DFT results

| Crystal | Symmetry | Case | Theory | Remark | ω_max(Γ) [1/cm] |
|---|---|---|---|---|---|
| triclinic Ag2GaBSSe3 | P1 | - | DFT (PBEsol) | without LO-TO splitting | 602 |
| tetragonal In5Ga2N7 | I-4m2 | - | DFT (r2SCAN) | without LO-TO splitting | 635 |
| monoclinic MgCu2SiSeTe3 | Cm | - | PET-MAD-S 1.6+D3(BJ) (machine-learned potential) | without LO-TO splitting | 374 |
| orthorhombic TiZnAl | Immm | - | PET-OMAD-S (machine-learned potential) | without LO-TO splitting | 401 |
| monoclinic SnTaNbO6 | Cm | - | hybrid DFT (HSE06) | without LO-TO splitting | 894 |
| triclinic Ba3SrN4Br2 | P1 | keeping the Ba3SrN4I2 lattice | PET-OMat-S (machine-learned potential) | without LO-TO splitting | 1251 |
| rhombohedral CdBe3Se3Te | R3m | - | DFT (r2SCAN) | without LO-TO splitting | 532 |
| monoclinic AuPbCl3 | Pm | keeping the AgPbCl3 lattice | DFT (PBEsol) | without LO-TO splitting | 340 |